Calculated properties

## beta-gallium(III) oxide, scandium dopant on a gallium site, charge 0, on the Ga site with 6 O at 1.94 to 2.07 Å, atom: Ga with 6 O at 1.95 to 2.07 Å, 4.6 Å from the defect
r2SCAN results
ground-state Bader charge of Ga: 2.00 e
Ga Bader charge variation ΔQ with respect to the perfect lattice: 0.00 e

## ZB gallium(III) arsenide, hafnium dopant on a gallium site, charge +1, atom: Ga with 4 As at 2.44 to 2.48 Å, 4.1 Å from the defect
r2SCAN results
ground-state Bader charge of Ga: 0.67 e
Ga Bader charge variation ΔQ with respect to the perfect lattice: 0.00 e

## InGaZnO4 [P2/m], Si on Ga's site next to Zn on Ga's site, Ga and Zn ordered in rows, charge 0
r2SCAN results
net atomic charge from Bader analysis for one Ga atom 3.6 Å from the center of the defect: 1.93 e
mean QTAIM charge q(Zn) of 2 atoms 4.3 Å from the centre of the defect: 1.33 e
net atomic charge from Bader analysis for one O atom 4.8 Å from the center of the defect: -1.30 e
net atomic charge from Bader analysis for one Ga atom 4.9 Å from the center of the defect: 1.93 e